Heusler TiRu2Al in Fm-3m, (110) surface, 8.5 Å film; PBE (remark: doubtful: it includes the strain energy of another functional's geometry); surface formation energy: 2.41 J m-2
TaNb (110) surface in Pm-3m, no. 221, slab thickness = 13.9 Å; PBEsol; surface formation energy: 2.44 J m-2
CaGaGeH (11-20) surface in P3m1, no. 156, slab thickness = 10.4 Å; revPBE (remark: doubtful: it includes the strain energy of another functional's geometry); surface formation energy: 0.60 J m-2
YAgTe₂ (100) surface in P-42₁m, no. 113, slab thickness = 10.4 Å; LDA (remark: doubtful: it includes the strain energy of another functional's geometry); surface formation energy: 0.72 J m-2
AlAs (110) surface, slab thickness = 16.2 Å; PET-OMat-S (machine-learned potential); surface formation energy: 0.71 J m-2
PbSn4Te5 in I4/mmm, (110) surface, 6.4 Å film; SCAN (remark: doubtful: it includes the strain energy of another functional's geometry); surface formation energy: 0.13 J m-2
MgCdZnO₃ (100) surface in Imm2, no. 44, slab thickness = 10.0 Å; PBEsol; surface formation energy: 1.06 J m-2
MgZrN₂ (11-20) surface in R-3m, no. 166, slab thickness = 9.7 Å; PBEsol (remark: doubtful: it includes the strain energy of another functional's geometry); surface formation energy: 2.66 J m-2
AuAg in R-3m, (11-20) surface, 8.8 Å film; PET-OMAD-S (machine-learned potential); surface formation energy: 1.23 J m-2
Cd5S4Se in R3m, (11-20) surface, 4.2 Å film; PBEsol; surface formation energy: 0.34 J m-2
TaNbC₂ (11-20) surface in R-3m, no. 166, slab thickness = 6.3 Å; r2SCAN+SOC (remark: doubtful: it includes the strain energy of another functional's geometry); surface formation energy: 3.36 J m-2
FeSb₂ (001) surface in Pnnm, no. 58, slab thickness = 6.2 Å; PBE (remark: doubtful: it includes the strain energy of another functional's geometry); surface formation energy: 1.28 J m-2
Sc₅InN₆ (010) surface in C2/m, no. 12, slab thickness = 14.5 Å; PET-OMat-S (machine-learned potential); surface formation energy: 2.61 J m-2
In₃Al₂As₅ (100) surface in Imm2, no. 44, slab thickness = 6.3 Å; PET-OMAD-S (machine-learned potential); surface formation energy: 0.63 J m-2
TaMoO4 in P21/c, (001) surface, 5.0 Å film; PBEsol (remark: doubtful: it includes the strain energy of another functional's geometry); surface formation energy: 1.58 J m-2
WC-type MoP (11-20) surface, slab thickness = 6.4 Å; r2SCAN; surface formation energy: 2.51 J m-2
W2MoSi6 in I4/mmm, (110) surface, 9.1 Å film; r2SCAN (remark: doubtful: it includes the strain energy of another functional's geometry); surface formation energy: 2.36 J m-2
LaTaO₄ (010) surface in C2/c, no. 15, slab thickness = 17.1 Å; LDA (remark: doubtful: it includes the strain energy of another functional's geometry); surface formation energy: 1.41 J m-2
FeB-type TiSi (100) surface in Pnma, no. 62, slab thickness = 13.1 Å; PBE; surface formation energy: 2.33 J m-2
pyrite-type PdAs₂ (001) surface, slab thickness = 12.0 Å; r2SCAN; surface formation energy: 0.87 J m-2
rock-salt CsBr (001) surface, slab thickness = 10.8 Å; PBEsol; surface formation energy: 0.09 J m-2
MnP-type WP (100) surface, slab thickness = 8.5 Å; vdW-DF-C09 (remark: doubtful: it includes the strain energy of another functional's geometry); surface formation energy: 2.78 J m-2
W (110) surface, slab thickness = 17.9 Å; PBEsol; surface formation energy: 3.54 J m-2 [observed: W (Im-3m): mean surface energy 2.9 J/m²]
Cd₃HgS₂Se₂ (010) surface in Cm, no. 8, slab thickness = 4.3 Å; PET-OMAD-S+D3(BJ) (machine-learned potential); surface formation energy: 0.48 J m-2